Within B2GP-PLYP-D3(BJ)//ωB97X-D3(BJ), the gas-phase dissociative electron attachment e⁻ + TeH(tBu) → Te(tBu)⁻ + H (remark: not checked against measurements) is found to have a thermochemical threshold energy at 0 K of 0.89 eV.
the gas-phase ion-pair formation e⁻ + ZnEtF → ZnF⁻ + C2H5⁺ + e⁻ was studied in r²SCAN-D4//ωB97X-D3(BJ) (remark: not checked against measurements), where its thermochemical threshold energy at 0 K equals 9.21 eV.
Cl⁻ formation from gaseous RuCl(OH) by electron-induced ion-pair dissociation, leaving Ru(OH)⁺ was studied in CCSD(T)//ωB97X-D3(BJ) (remark: not checked against measurements), where its thermochemical threshold energy at 0 K equals 8.38 eV.
electron-impact cracking of HfCl3(OH) gas to HfCl3⁺ + OH + 2e⁻ was studied in B2GP-PLYP-D3(BJ)//ωB97X-D3(BJ) (remark: not checked against measurements), where its thermochemical threshold energy at 0 K equals 13.56 eV.
Within r²SCAN-D4//ωB97X-D3(BJ), the gas-phase reaction e + CH2I → CHI + H⁺ + 2e (remark: not checked against measurements; a ground state's spin is unsure) is found to have a thermochemical threshold energy at 0 K of 18.23 eV.
the gas-phase dissociative electron attachment e⁻ + RuCp(CO) → Ru(CO)⁻ + Cp was studied in CCSD(T)//ωB97X-D3(BJ) (remark: not checked against measurements; some of this molecule's thresholds have a large triples correction; spin-contaminated), where its thermochemical threshold energy at 0 K equals 2.50 eV.
Within PBE0-D3(BJ)//ωB97X-D3(BJ), the gas-phase dissociative electron attachment e⁻ + AlMe2Br → AlMe2 + Br⁻ (remark: not checked against measurements) is found to have a thermochemical threshold energy at 0 K of 1.22 eV.
the gas-phase reaction e + SiH2(PH3) → SiH(PH3) + H⁺ + 2e was studied in CCSD(T)//ωB97X-D3(BJ) (remark: not checked against measurements), where its thermochemical threshold energy at 0 K equals 16.80 eV.
the gas-phase ion-pair formation e⁻ + GaMe2(NHtBu) → GaMe2⁻ + NHtBu⁺ (rearranged) + e⁻ was studied in ωB97M-V//ωB97X-D3(BJ) (remark: not checked against measurements), where its thermochemical threshold energy at 0 K equals 7.63 eV.
the gas-phase ion-pair formation e⁻ + SiH3(OPh) → SiH2(OPh)⁺ + H⁻ + e⁻ was studied in B2GP-PLYP-D3(BJ)//ωB97X-D3(BJ) (remark: not checked against measurements), where its thermochemical threshold energy at 0 K equals 10.30 eV.
the gas-phase dissociative ionization e⁻ + MoOCl(NEt2) → MoOCl + NEt2⁺ (rearranged) + 2 e⁻ was studied in r²SCAN-D4//ωB97X-D3(BJ) (remark: not checked against measurements; a ground state's spin is unsure), where its thermochemical threshold energy at 0 K equals 8.53 eV.
Within ωB97M-V//ωB97X-D3(BJ), the gas-phase ion-pair formation e⁻ + InMe2(SH) → InMe2⁺ + SH⁻ + e⁻ (remark: not checked against measurements) is found to have a thermochemical threshold energy at 0 K of 6.98 eV.
the gas-phase dissociative ionization e⁻ + SiMe3(SH) → SiMe3 + SH⁺ + 2 e⁻ was studied in ωB97M-V//ωB97X-D3(BJ) (remark: not checked against measurements), where its thermochemical threshold energy at 0 K equals 14.50 eV.
Within r²SCAN-D4//ωB97X-D3(BJ), the reaction CrOBr3(g) + e⁻ → CrBr3(g) + O⁻(g) (remark: not checked against measurements) is found to have a thermochemical threshold energy at 0 K of 3.25 eV.
Within CCSD(T)//ωB97X-D3(BJ), the reaction AsFCl(g) + e⁻ → AsCl⁺(g) + F(g) + 2e⁻ (remark: not checked against measurements) is found to have a thermochemical threshold energy at 0 K of 13.29 eV.
Within PBE0-D3(BJ)//ωB97X-D3(BJ), the gas-phase dissociative ionization e⁻ + CHF2I → CHF2 + I⁺ + 2 e⁻ is found to have a thermochemical threshold energy at 0 K of 12.56 eV.